DFT results

[PBEsol] spinel Si₃N₄: relative total energy (P63/m phase taken as zero) = 78.21 meV atom⁻¹
[SevenNet-0 (machine-learned potential)] β-Ge3N4 [P63/m], started as P63: relative total energy (P63/m phase taken as zero) = 0.00 meV atom⁻¹